{"formula": "Sc4Sb4Se8Te3S", "case": "nanosheet", "xc": "DFT-PBEsol", "remark": "doubtful: the cell and its end members may not have kept one structure", "enthalpy of mixing from the two-dimensional end members ScSbSe2Te and ScSbSe2S of the same structure type [meV per atom]": -1.301}